First-principles data

Calculations on the point defect Pd<sub>Cu</sub> in cubic RuCu<sub>3</sub>Al<sub>8</sub> (Pm-3m) (substitution level 1/6) with r2SCAN meta-GGA yield a substitution energy of -1.30 eV.

With r2SCAN meta-GGA, we obtain for Bi substituting for Ge (site 1 of 5) in Sn4Si4C3Ge5 (P1) (1 in 10) (remark: doubtful: it includes the strain energy of another functional's geometry) a substitution energy of 1.74 eV.

With r2SCAN meta-GGA, we obtain for the point defect In<sub>Pd</sub> (next to 7 Al, 1 Hf and 6 Pd) in trigonal HfPd<sub>3</sub>Al<sub>2</sub> (P-3m1) (substitution level 1/18) a substitution energy of 2.11 eV.

With DFT (PBEsol), we obtain for Bi substituting for Sn (4-fold site) in La2Rh4GaSn3 (C222) (1 in 9) a substitution energy of 0.58 eV.